First-principles data

Q: What does r2SCAN+rVV10 give for BaSrHgSn (space group F-43m) (remark: doubtful: it includes the strain energy of another functional's geometry)?
A: The formation energy is -0.76 eV/atom.

Q: What does rMS-RPBEl give for AgTiTe2 (space group Cm) (remark: doubtful: it includes the strain energy of another functional's geometry)?
A: The formation energy is -0.42 eV/atom.

Q: What does SG4 give for InGaSTe (space group P3m1) (remark: doubtful: it includes the strain energy of another functional's geometry)?
A: The formation energy is -0.32 eV/atom.

Task: estimate the revTPSS result for Sr2HgGe (space group Pm-3m).
Answer: formation energy -0.56 eV/atom